Simulation summary

RPBE-D3//r²SCAN+rVV10 gives CF2 on Si(111) whose top Si atoms each carry one F (adsorbed as the whole molecule, 0.87 per square nanometre) (remark: not checked against measurements; an idealized termination; at best metastable, as a reacted form is lower in r2SCAN+rVV10) an energy of adsorption, negative when adsorption is favorable of 0.02 eV.
optB88-vdW//rev-vdW-DF2 predicts that CH3 adsorbed on Si-terminated PtSi(011) (axes b < a < c) precovered with 3.8 CH2CHCH2 per nm² (1.58 nm² of surface per periodic cell) (remark: the same calculation in rev-vdW-DF2 missed its lab check on clean surfaces) has an Ead (negative = bound) of -2.70 eV and a change in adsorption energy relative to the clean surface (positive = weaker binding) of 0.30 eV.
RPBE//rev-vdW-DF2 gives MoOCl4 on Mo(321) with 7.2 preadsorbed Cl atoms per nm² (1.11 nm² of surface per periodic cell) (remark: the same calculation in rev-vdW-DF2 missed its lab check on clean surfaces; an adsorbed state may be short-lived; it may split as it lands) an Ead (negative = bound) of 0.50 eV and a change in adsorption energy relative to the clean surface (positive = weaker binding) of 5.15 eV.
RPBE//rev-vdW-DF2 gives Al(CH3)Cl2* on Al-terminated D0₂₃ (tI16) ZrAl3(110) (remark: the same calculation in rev-vdW-DF2 missed its lab check) an Ead (negative = bound) of -1.11 eV and an energy of formation from Al(s), CH4(g), HCl(g) and H2(g) of -2.53 eV.
rev-vdW-DF2//r²SCAN+rVV10 predicts that adsorption structure of O3 on bare, non-hydroxylated α-Al2O3(1-102) (adsorbed as the whole molecule, 0.82 per square nanometre) (remark: the gap nearly closes, so it's sensitive to the cell and method) has an energy of adsorption, negative when adsorption is favorable of -1.23 eV.
RPBE-D3//r²SCAN+rVV10 predicts that C2H4 adsorbed on germanium (100)-(2×1) terminated with one H per dimer atom (adsorbed as the whole molecule, 0.78 per square nanometre) (remark: not checked against measurements; at best metastable, as a reacted form is lower in r2SCAN+rVV10) has an energy of adsorption, negative when adsorption is favorable of -0.18 eV.
RPBE//rev-vdW-DF2 predicts that RhCl(PF3)2 on Rh(111) with 15.9 preadsorbed Zn atoms per nm² (1.57 nm² of surface per periodic cell) (remark: the same calculation in rev-vdW-DF2 missed its lab check on clean surfaces; it may split as it lands) has an Ead (negative = bound) of -1.15 eV and a change in adsorption energy relative to the clean surface (positive = weaker binding) of 0.33 eV.
RPBE//rev-vdW-DF2 gives cyclo[CH2CH2CH2CH2CH2] adsorbed on the mixed Al/Cu termination of η2-CuAl(001), axes labelled b < c < a (remark: the same calculation in rev-vdW-DF2 missed its lab check) an Ead (negative = bound) of 0.19 eV and an E_form using CH4 gas and H2 gas as references of 4.30 eV.
rev-vdW-DF2 predicts that Sc(Me-amd)Cp2 adsorbed on Al/Sc-terminated Al3Sc(111) precovered with 2.5 CH3CH(CH2)CH3 per nm² (2.03 nm² cell, Me-amd: N,N'-dimethylacetamidinate) (remark: this method missed its lab check on clean surfaces) has an Ead (negative = bound) of -1.37 eV and a change in adsorption energy relative to the clean surface (positive = weaker binding) of -0.11 eV.
RPBE//rev-vdW-DF2 gives HI* on Ru(0001) at an EtCp precoverage of 1.9 nm⁻² (1.59 nm² of surface per periodic cell) (remark: the same calculation in rev-vdW-DF2 missed its lab check on clean surfaces) an Ead (negative = bound) of 0.14 eV.
HSE06-D3//r²SCAN+rVV10 gives SiMe3(NMe2) adsorbed on a free monolayer of MoSe2 (adsorbed as the whole molecule, 0.66 per square nanometre) (remark: not checked against measurements) an energy of adsorption, negative when adsorption is favorable of -0.79 eV.
optB88-vdW//rev-vdW-DF2 predicts that Al(CH3CH(CH2)CH3)2(EtCp) adsorbed on Al-terminated NiAl(100) (remark: the same calculation in rev-vdW-DF2 missed its lab check; a bond is so stretched that an adsorbate may be little more than its pieces; an adsorbate's ring lies on the surface, and has nearly left its metal; some starts fell apart, so it may be short-lived) has an Ead (negative = bound) of -3.10 eV and an energy of formation from Al(s), CH4(g) and H2(g) of 8.71 eV.